Computed values

| crystal | space group | system | functional | remark | ideal tensile strength (ITS, first local maximum in true stress) [GPa] | ε_eng at peak tensile stress [%] | relative change in theoretical tensile strength σ_th vs. the pure host [%] |
|---|---|---|---|---|---|---|---|
| W | No. 229 | ordered alloy with hafnium at a site fraction x = 1/16 on the tungsten sublattice, charge-neutral W15Hf cell with Pm-3m symmetry, uniaxial tensile loading along [100], all other stress components relaxed to zero | RPBE | not checked against measurements; earlier instabilities weren't tested | 26.7 | 15 | -2.5 |